First-principles data

InBr (space group Cmcm, #63) by DFT (LDA) (remark: of the electrons alone, at long wavelengths) -> refractive index 3.15, birefringence 0.552
B1 PbS, on the r2SCAN+rVV10 structure by DFT-r2SCAN (remark: of the electrons alone, at long wavelengths) -> refractive index 3.79, birefringence 0.000; vs experiment: refractive index 4 (at 10600 nm, 298 K)